DFT-r2SCAN run on a-InGaZnO₄ (cooling rate 3 K/ps), O atom (bonded to 1 In and 2 Ga; 2.55 Å from the defect) at an O vacancy holding two H (charge 0; as two H on metals; the missing O was bonded to 3 In and 1 Zn; nearest metals Zn at 1.9 Å, In at 2.2 Å, In at 2.2 Å, In at 2.3 Å and Ga at 3.1 Å) (remark: such values missed their lab check; a learned potential made the glass) finished: quadrupole coupling C_Q of ¹⁷O = 5.52 MHz, field-gradient asymmetry η = 0.55